Relaxed structures from a DFT study of SiH3 adsorbed on Si-terminated NiSi2(111) precovered with 7.8 CO per nm²

They can include metastable forms and reference structures, such as a clean host or a free molecule. Learned potentials proposed many of the starting structures, and made any amorphous part.

A slab (C9H3Ni36O9Si73), relaxed in rev-vdW-DF2 with the first 54 atoms held:
130
Lattice="11.5344 0 0 -5.7672 9.9891 0 0 0 27.5" pbc="T T F"
Si 0 2.22 6
Si 3.845 2.22 6
Si 7.69 2.22 6
Si -1.922 5.55 6
Si 1.922 5.55 6
Si 5.767 5.55 6
Si -3.845 8.879 6
Si 0 8.879 6
Si 3.845 8.879 6
Ni 1.922 1.11 6.785
Ni 5.767 1.11 6.785
Ni 9.612 1.11 6.785
Ni 0 4.44 6.785
Ni 3.845 4.44 6.785
Ni 7.69 4.44 6.785
Ni -1.922 7.769 6.785
Ni 1.922 7.769 6.785
Ni 5.767 7.769 6.785
Si 0 0 7.57
Si 3.845 0 7.57
Si 7.69 0 7.57
Si -1.922 3.33 7.57
Si 1.922 3.33 7.57
Si 5.767 3.33 7.57
Si -3.845 6.659 7.57
Si 0 6.659 7.57
Si 3.845 6.659 7.57
Si 1.922 1.11 9.139
Si 5.767 1.11 9.139
Si 9.612 1.11 9.139
Si 0 4.44 9.139
Si 3.845 4.44 9.139
Si 7.69 4.44 9.139
Si -1.922 7.769 9.139
Si 1.922 7.769 9.139
Si 5.767 7.769 9.139
Ni 0 0 9.924
Ni 3.845 0 9.924
Ni 7.69 0 9.924
Ni -1.922 3.33 9.924
Ni 1.922 3.33 9.924
Ni 5.767 3.33 9.924
Ni -3.845 6.659 9.924
Ni 0 6.659 9.924
Ni 3.845 6.659 9.924
Si 0 2.22 10.709
Si 3.845 2.22 10.709
Si 7.69 2.22 10.709
Si -1.922 5.55 10.709
Si 1.922 5.55 10.709
Si 5.767 5.55 10.709
Si -3.845 8.879 10.709
Si 0 8.879 10.709
Si 3.845 8.879 10.709
Si -1.87 3.341 12.29
Si 1.958 3.291 12.277
Si 5.805 3.314 12.284
Si 0.031 6.645 12.281
Si 3.864 6.637 12.263
Si -3.811 6.664 12.285
Si -1.902 9.958 12.289
Si 1.923 9.977 12.29
Si 5.768 9.968 12.283
Ni 7.752 2.223 13.032
Ni 1.958 5.516 13.027
Ni 5.788 5.546 13.031
Ni 0.037 2.194 13.07
Ni 3.886 2.193 13.057
Ni -1.883 5.573 13.104
Ni 0.01 8.842 13.142
Ni 3.821 8.839 13.051
Ni -3.844 8.883 13.058
Si 5.827 1.105 13.821
Si 9.651 1.077 13.817
Si 0.038 4.408 13.828
Si 3.884 4.417 13.812
Si 7.713 4.447 13.797
Si 5.767 7.763 13.831
Si 1.96 1.099 13.912
Si 1.927 7.702 13.895
Si -1.95 7.785 13.954
Si 3.919 2.179 15.44
Si 7.807 2.267 15.391
Si 2.005 5.48 15.387
Si 5.808 5.539 15.394
Si 3.758 8.832 15.389
Si -3.905 8.883 15.448
Si 0.037 2.115 15.472
Si -1.816 5.538 15.469
Si 0.058 8.819 15.503
Ni 9.652 1.035 16.131
Ni 5.899 1.109 16.116
Ni 0.082 4.349 16.12
Ni 3.934 4.388 16.118
Ni 7.752 4.481 16.089
Ni 5.704 7.757 16.14
Ni 2.02 1.093 16.324
Ni 1.92 7.656 16.349
Ni -1.955 7.784 16.387
Si 3.967 0.035 16.886
Si 7.764 0.09 16.944
Si -1.875 3.296 16.904
Si 1.995 3.33 16.898
Si 5.875 3.326 16.856
Si 3.898 6.577 16.914
Si 7.625 6.636 16.896
Si 0.071 6.461 16.951
Si 5.38 9.746 17.247
C 1.251 0.509 18.04
C -1.181 7.248 18.166
C 1.846 8.613 18.152
C 4.473 0.427 18.625
C 2.247 3.436 18.717
C 5.712 3.525 18.671
C 3.939 6.345 18.736
C 7.217 6.585 18.693
C 4.628 9.191 18.935
O 1.615 0.494 19.177
Si 9.575 3.126 19.235
O -1.439 7.381 19.314
O 1.615 8.308 19.274
H 8.37 2.313 19.595
O 4.776 0.57 19.729
H -0.734 2.417 19.716
O 5.588 3.602 19.821
O 7.034 6.618 19.834
O 2.406 3.553 19.855
H -2.048 4.473 19.875
O 3.894 6.159 19.877
O 4.744 9.149 20.085

A slab (C9H3Ni36O9Si73), relaxed in rev-vdW-DF2 with the first 54 atoms held:
130
Lattice="11.5344 0 0 -5.7672 9.9891 0 0 0 27.5" pbc="T T F"
Si 0 2.22 6
Si 3.845 2.22 6
Si 7.69 2.22 6
Si -1.922 5.55 6
Si 1.922 5.55 6
Si 5.767 5.55 6
Si -3.845 8.879 6
Si 0 8.879 6
Si 3.845 8.879 6
Ni 1.922 1.11 6.785
Ni 5.767 1.11 6.785
Ni 9.612 1.11 6.785
Ni 0 4.44 6.785
Ni 3.845 4.44 6.785
Ni 7.69 4.44 6.785
Ni -1.922 7.769 6.785
Ni 1.922 7.769 6.785
Ni 5.767 7.769 6.785
Si 0 0 7.57
Si 3.845 0 7.57
Si 7.69 0 7.57
Si -1.922 3.33 7.57
Si 1.922 3.33 7.57
Si 5.767 3.33 7.57
Si -3.845 6.659 7.57
Si 0 6.659 7.57
Si 3.845 6.659 7.57
Si 1.922 1.11 9.139
Si 5.767 1.11 9.139
Si 9.612 1.11 9.139
Si 0 4.44 9.139
Si 3.845 4.44 9.139
Si 7.69 4.44 9.139
Si -1.922 7.769 9.139
Si 1.922 7.769 9.139
Si 5.767 7.769 9.139
Ni 0 0 9.924
Ni 3.845 0 9.924
Ni 7.69 0 9.924
Ni -1.922 3.33 9.924
Ni 1.922 3.33 9.924
Ni 5.767 3.33 9.924
Ni -3.845 6.659 9.924
Ni 0 6.659 9.924
Ni 3.845 6.659 9.924
Si 0 2.22 10.709
Si 3.845 2.22 10.709
Si 7.69 2.22 10.709
Si -1.922 5.55 10.709
Si 1.922 5.55 10.709
Si 5.767 5.55 10.709
Si -3.845 8.879 10.709
Si 0 8.879 10.709
Si 3.845 8.879 10.709
Si 7.691 0.005 12.289
Si -1.873 3.347 12.289
Si 1.966 3.293 12.268
Si 5.802 3.338 12.274
Si 0.021 6.622 12.274
Si 3.842 6.645 12.278
Si -3.831 6.664 12.279
Si -1.902 9.945 12.261
Si 5.773 9.977 12.28
Ni 3.9 2.173 13.025
Ni -3.843 8.882 13.041
Ni 3.828 8.87 13.023
Ni 0.049 2.201 13.074
Ni 7.738 2.262 13.068
Ni 1.93 5.496 13.089
Ni -1.907 5.578 13.108
Ni 5.767 5.569 13.074
Ni -0.001 8.823 13.074
Si 5.831 1.076 13.778
Si 9.64 1.094 13.837
Si 3.881 4.393 13.797
Si 5.758 7.79 13.84
Si 1.988 1.094 13.878
Si 0.007 4.405 13.881
Si 7.686 4.488 13.872
Si 1.936 7.723 13.861
Si -1.946 7.797 13.943
Si 0.137 2.116 15.43
Si 4.023 2.137 15.374
Si 7.745 2.332 15.401
Si 2.05 5.425 15.447
Si -1.838 5.536 15.444
Si 0.096 8.806 15.425
Si -3.896 8.89 15.413
Si 3.768 8.864 15.376
Si 5.772 5.548 15.463
Ni 5.944 1.031 16.061
Ni 3.959 4.315 16.098
Ni 5.702 7.814 16.131
Ni 9.656 1.098 16.15
Ni 1.969 7.64 16.245
Ni 2.07 1.081 16.266
Ni 0.035 4.356 16.27
Ni 7.732 4.551 16.276
Ni -1.961 7.809 16.363
Si 0.066 6.564 16.803
Si 4.008 0.044 16.871
Si -1.856 3.225 16.902
Si 2.13 3.262 16.918
Si 7.595 6.748 16.89
Si 5.84 3.228 17.02
Si 3.92 6.54 16.962
Si 7.785 0.406 17.238
Si 5.374 9.754 17.262
C 1.244 0.602 18.002
C 1.908 8.55 17.999
C 0.761 3.908 18.09
C 8.546 4.155 18.097
C -1.11 7.269 18.109
C 4.366 0.378 18.664
C 7.34 7.089 18.716
C 7.548 1.523 18.826
C 4.5 9.647 18.972
O 1.56 0.733 19.145
O 1.74 8.218 19.131
O 0.421 4.027 19.216
O 8.411 4.555 19.206
Si 4.089 5.915 19.234
H 5.362 5.13 19.322
O -1.301 7.372 19.273
H 2.94 5.045 19.615
O 4.605 0.493 19.783
O -4.278 7.535 19.771
O 7.401 1.546 19.973
O 4.448 9.934 20.087
H 4.181 7.084 20.156

A slab (C9H3Ni36O9Si73), relaxed in rev-vdW-DF2 with the first 54 atoms held:
130
Lattice="11.5344 0 0 -5.7672 9.9891 0 0 0 27.5" pbc="T T F"
Si 0 2.22 6
Si 3.845 2.22 6
Si 7.69 2.22 6
Si -1.922 5.55 6
Si 1.922 5.55 6
Si 5.767 5.55 6
Si -3.845 8.879 6
Si 0 8.879 6
Si 3.845 8.879 6
Ni 1.922 1.11 6.785
Ni 5.767 1.11 6.785
Ni 9.612 1.11 6.785
Ni 0 4.44 6.785
Ni 3.845 4.44 6.785
Ni 7.69 4.44 6.785
Ni -1.922 7.769 6.785
Ni 1.922 7.769 6.785
Ni 5.767 7.769 6.785
Si 0 0 7.57
Si 3.845 0 7.57
Si 7.69 0 7.57
Si -1.922 3.33 7.57
Si 1.922 3.33 7.57
Si 5.767 3.33 7.57
Si -3.845 6.659 7.57
Si 0 6.659 7.57
Si 3.845 6.659 7.57
Si 1.922 1.11 9.139
Si 5.767 1.11 9.139
Si 9.612 1.11 9.139
Si 0 4.44 9.139
Si 3.845 4.44 9.139
Si 7.69 4.44 9.139
Si -1.922 7.769 9.139
Si 1.922 7.769 9.139
Si 5.767 7.769 9.139
Ni 0 0 9.924
Ni 3.845 0 9.924
Ni 7.69 0 9.924
Ni -1.922 3.33 9.924
Ni 1.922 3.33 9.924
Ni 5.767 3.33 9.924
Ni -3.845 6.659 9.924
Ni 0 6.659 9.924
Ni 3.845 6.659 9.924
Si 0 2.22 10.709
Si 3.845 2.22 10.709
Si 7.69 2.22 10.709
Si -1.922 5.55 10.709
Si 1.922 5.55 10.709
Si 5.767 5.55 10.709
Si -3.845 8.879 10.709
Si 0 8.879 10.709
Si 3.845 8.879 10.709
Si 0.038 0.004 12.283
Si -1.911 3.315 12.272
Si 1.944 3.341 12.273
Si 5.791 3.311 12.288
Si 0.01 6.635 12.277
Si 3.88 6.645 12.29
Si -3.828 6.673 12.286
Si -1.863 9.979 12.284
Si 1.969 9.961 12.283
Ni 0.029 2.238 13.028
Ni -1.936 5.528 13.043
Ni 3.845 2.22 13.063
Ni 7.718 2.193 13.062
Ni 5.808 5.528 13.072
Ni 1.936 5.559 13.07
Ni 0.064 8.837 13.088
Ni -3.79 8.916 13.074
Ni 3.898 8.863 13.069
Si 5.784 1.093 13.794
Si 9.661 1.103 13.812
Si -0.004 4.447 13.822
Si 3.868 4.446 13.833
Si -1.89 7.75 13.837
Si 5.829 7.764 13.835
Si 1.924 1.147 13.896
Si 7.707 4.395 13.91
Si 2 7.76 13.891
Si 7.733 2.126 15.444
Si 0.033 2.23 15.412
Si 3.88 2.18 15.416
Si -2.01 5.538 15.407
Si 1.899 5.548 15.418
Si -3.733 8.981 15.415
Si 5.872 5.558 15.45
Si 0.145 8.778 15.452
Si 3.918 8.855 15.468
Ni 5.785 1.04 16.081
Ni 9.69 1.078 16.107
Ni 3.871 4.443 16.119
Ni -0.033 4.454 16.118
Ni 5.914 7.8 16.139
Ni -1.871 7.762 16.167
Ni 7.691 4.319 16.339
Ni 2.062 7.709 16.334
Ni 1.945 1.193 16.368
Si 5.744 3.227 16.842
Si 7.757 0.009 16.945
Si -1.867 3.26 16.893
Si 1.916 3.428 16.868
Si 4.01 6.624 16.865
Si -1.763 9.9 16.931
Si -5.738 9.974 16.93
Si -0.085 6.574 16.959
Si -3.757 7.09 17.25
C 2.837 0.797 18.134
C 7.702 5.284 18.054
C 1.299 7.225 18.109
C 5.278 3.305 18.623
C 4.454 6.753 18.648
C -1.554 3.176 18.707
C 1.736 3.802 18.669
C 11.472 0.069 18.765
C -3.732 8.064 18.919
Si 7.507 0.466 19.233
O 7.661 4.989 19.21
O 2.734 1.169 19.26
H 7.578 1.959 19.328
O 1.607 7.307 19.255
H 6.166 0.014 19.711
O 4.934 3.368 19.723
O -1.261 3.126 19.823
O 1.634 4.073 19.785
O 4.736 6.784 19.769
O -0.104 0.278 19.903
O -3.684 8.012 20.074
H 2.825 9.86 20.067

A slab (C9H3Ni36O9Si73), relaxed in rev-vdW-DF2 with the first 54 atoms held:
130
Lattice="11.5344 0 0 -5.7672 9.9891 0 0 0 27.5" pbc="T T F"
Si 0 2.22 6
Si 3.845 2.22 6
Si 7.69 2.22 6
Si -1.922 5.55 6
Si 1.922 5.55 6
Si 5.767 5.55 6
Si -3.845 8.879 6
Si 0 8.879 6
Si 3.845 8.879 6
Ni 1.922 1.11 6.785
Ni 5.767 1.11 6.785
Ni 9.612 1.11 6.785
Ni 0 4.44 6.785
Ni 3.845 4.44 6.785
Ni 7.69 4.44 6.785
Ni -1.922 7.769 6.785
Ni 1.922 7.769 6.785
Ni 5.767 7.769 6.785
Si 0 0 7.57
Si 3.845 0 7.57
Si 7.69 0 7.57
Si -1.922 3.33 7.57
Si 1.922 3.33 7.57
Si 5.767 3.33 7.57
Si -3.845 6.659 7.57
Si 0 6.659 7.57
Si 3.845 6.659 7.57
Si 1.922 1.11 9.139
Si 5.767 1.11 9.139
Si 9.612 1.11 9.139
Si 0 4.44 9.139
Si 3.845 4.44 9.139
Si 7.69 4.44 9.139
Si -1.922 7.769 9.139
Si 1.922 7.769 9.139
Si 5.767 7.769 9.139
Ni 0 0 9.924
Ni 3.845 0 9.924
Ni 7.69 0 9.924
Ni -1.922 3.33 9.924
Ni 1.922 3.33 9.924
Ni 5.767 3.33 9.924
Ni -3.845 6.659 9.924
Ni 0 6.659 9.924
Ni 3.845 6.659 9.924
Si 0 2.22 10.709
Si 3.845 2.22 10.709
Si 7.69 2.22 10.709
Si -1.922 5.55 10.709
Si 1.922 5.55 10.709
Si 5.767 5.55 10.709
Si -3.845 8.879 10.709
Si 0 8.879 10.709
Si 3.845 8.879 10.709
Si -1.877 3.34 12.294
Si 1.955 3.315 12.285
Si 5.808 3.308 12.283
Si 3.881 6.641 12.261
Si -3.802 6.67 12.277
Si 0.028 6.652 12.279
Si -1.913 9.972 12.283
Si 1.923 9.966 12.295
Si 5.768 9.978 12.284
Ni 7.746 2.211 13.043
Ni 5.807 5.545 13.013
Ni 0.035 2.207 13.068
Ni 3.878 2.203 13.063
Ni -1.886 5.577 13.109
Ni 1.968 5.551 13.055
Ni 3.836 8.835 13.057
Ni -3.846 8.891 13.053
Ni -0.012 8.851 13.099
Si 5.816 1.101 13.819
Si 9.651 1.073 13.818
Si 0.045 4.423 13.821
Si 3.897 4.428 13.799
Si 7.723 4.429 13.796
Si 5.785 7.757 13.829
Si 1.953 1.103 13.911
Si 1.908 7.749 13.883
Si -1.959 7.794 13.948
Si 3.903 2.187 15.447
Si 7.804 2.203 15.421
Si 2.056 5.521 15.398
Si 5.877 5.505 15.354
Si 3.811 8.752 15.397
Si -3.898 8.898 15.449
Si 0.018 2.123 15.464
Si -1.812 5.535 15.467
Si 0.005 8.816 15.484
Ni 9.648 0.988 16.116
Ni 5.868 1.101 16.104
Ni 0.118 4.379 16.104
Ni 3.97 4.407 16.106
Ni 7.796 4.424 16.092
Ni 5.753 7.722 16.151
Ni 1.99 1.115 16.318
Ni 1.9 7.71 16.321
Ni -1.986 7.805 16.396
Si 5.884 3.31 16.844
Si 3.942 0.064 16.92
Si -1.836 3.263 16.891
Si 2.017 3.347 16.868
Si 0.035 6.517 16.889
Si 7.653 6.596 16.914
Si 1.974 9.979 16.902
Si 3.997 6.533 16.959
Si 5.392 9.714 17.238
C 1.214 0.56 18.039
C 2.612 7.098 18.134
C -1.137 7.309 18.164
C 4.313 0.519 18.683
C 5.753 3.425 18.666
C 2.428 3.518 18.657
C 7.307 6.499 18.719
C 1.842 9.938 18.735
C 4.588 9.125 18.9
O 1.528 0.628 19.189
Si -1.774 3.268 19.23
O 2.175 6.981 19.232
O -1.332 7.483 19.318
H -0.573 2.507 19.69
H -1.71 4.671 19.735
O 4.575 0.619 19.803
H 8.529 2.607 19.762
O 5.655 3.525 19.817
O 2.61 3.678 19.786
O 7.069 6.485 19.849
O 1.611 9.876 19.867
O 4.709 9.041 20.049

A slab (C9Ni36O9Si72), relaxed in rev-vdW-DF2 with the first 54 atoms held:
126
Lattice="11.5344 0 0 -5.7672 9.9891 0 0 0 27.5" pbc="T T F"
Si 0 2.22 6
Si 3.845 2.22 6
Si 7.69 2.22 6
Si -1.922 5.55 6
Si 1.922 5.55 6
Si 5.767 5.55 6
Si -3.845 8.879 6
Si 0 8.879 6
Si 3.845 8.879 6
Ni 1.922 1.11 6.785
Ni 5.767 1.11 6.785
Ni 9.612 1.11 6.785
Ni 0 4.44 6.785
Ni 3.845 4.44 6.785
Ni 7.69 4.44 6.785
Ni -1.922 7.769 6.785
Ni 1.922 7.769 6.785
Ni 5.767 7.769 6.785
Si 0 0 7.57
Si 3.845 0 7.57
Si 7.69 0 7.57
Si -1.922 3.33 7.57
Si 1.922 3.33 7.57
Si 5.767 3.33 7.57
Si -3.845 6.659 7.57
Si 0 6.659 7.57
Si 3.845 6.659 7.57
Si 1.922 1.11 9.139
Si 5.767 1.11 9.139
Si 9.612 1.11 9.139
Si 0 4.44 9.139
Si 3.845 4.44 9.139
Si 7.69 4.44 9.139
Si -1.922 7.769 9.139
Si 1.922 7.769 9.139
Si 5.767 7.769 9.139
Ni 0 0 9.924
Ni 3.845 0 9.924
Ni 7.69 0 9.924
Ni -1.922 3.33 9.924
Ni 1.922 3.33 9.924
Ni 5.767 3.33 9.924
Ni -3.845 6.659 9.924
Ni 0 6.659 9.924
Ni 3.845 6.659 9.924
Si 0 2.22 10.709
Si 3.845 2.22 10.709
Si 7.69 2.22 10.709
Si -1.922 5.55 10.709
Si 1.922 5.55 10.709
Si 5.767 5.55 10.709
Si -3.845 8.879 10.709
Si 0 8.879 10.709
Si 3.845 8.879 10.709
Si 7.693 0.004 12.288
Si -1.865 3.348 12.291
Si 1.967 3.297 12.268
Si 5.809 3.335 12.271
Si 0.023 6.629 12.274
Si 3.844 6.637 12.273
Si -3.825 6.667 12.278
Si -1.901 9.961 12.262
Si 5.768 9.978 12.279
Ni 3.906 2.189 13.04
Ni -3.84 8.891 13.036
Ni 3.825 8.857 13.031
Ni 0.05 2.203 13.077
Ni 7.748 2.262 13.066
Ni 1.927 5.499 13.087
Ni -1.903 5.579 13.111
Ni 5.777 5.563 13.059
Ni -0.006 8.836 13.07
Si 5.836 1.083 13.786
Si 9.646 1.083 13.84
Si 3.885 4.409 13.821
Si 5.763 7.784 13.819
Si 1.994 1.102 13.884
Si 0.016 4.405 13.894
Si 7.69 4.485 13.873
Si 1.924 7.722 13.862
Si -1.943 7.802 13.936
Si 0.149 2.11 15.436
Si 4.037 2.163 15.394
Si 7.767 2.322 15.4
Si 2.055 5.437 15.445
Si -1.82 5.521 15.444
Si 5.785 5.544 15.445
Si 0.09 8.819 15.423
Si 3.765 8.816 15.381
Si -3.886 8.898 15.408
Ni 5.959 1.049 16.071
Ni 9.671 1.073 16.147
Ni 3.968 4.351 16.142
Ni 5.727 7.806 16.103
Ni 2.086 1.081 16.277
Ni 0.046 4.341 16.283
Ni 7.755 4.53 16.269
Ni 1.933 7.645 16.253
Ni -1.958 7.81 16.349
Si 0.054 6.55 16.811
Si 4.025 0.045 16.869
Si -1.836 3.199 16.904
Si 2.144 3.265 16.934
Si 7.613 6.733 16.864
Si 5.848 3.246 17.03
Si 3.927 6.567 17.022
Si 7.801 0.387 17.224
Si 5.383 9.747 17.239
C 1.266 0.545 18.004
C 1.864 8.553 18.012
C 0.798 3.93 18.113
C 8.568 4.122 18.103
C -1.142 7.25 18.104
C 4.423 0.365 18.659
C 7.229 6.986 18.675
C 7.665 1.46 18.857
C 4.602 9.217 18.922
O 1.603 0.604 19.146
O 1.645 8.243 19.139
O 0.473 4.081 19.239
O 8.429 4.511 19.214
O -1.37 7.337 19.262
O 4.689 0.46 19.773
O 7.042 7.26 19.774
O 7.572 1.443 20.008
O 4.651 9.143 20.071
